We ran r²SCAN on yttrium aluminum germanide (Y<sub>5</sub>AlGe<sub>5</sub>) in Cmcm and found that its V<sub>zz</sub>(Al) is -2.33 ×10²¹ V/m², its η of the EFG at Al is 0.25, its absolute value of the nuclear quadrupole coupling constant of aluminum is 8.25 MHz and its highest ν<sub>NQR</sub>(Al) is 2.44 MHz.
When the Ba-Pd-Cu compound Ba<sub>3</sub>Pd<sub>7</sub>Cu<sub>2</sub> in R-3m is calculated with r²SCAN, the V<sub>zz</sub>(Cu) is -5.27 ×10²¹ V/m², the η of the EFG at Cu is 0.00, the absolute value of the nuclear quadrupole coupling constant of copper is 28.0 MHz and the highest ν<sub>NQR</sub>(Cu) is 14.0 MHz.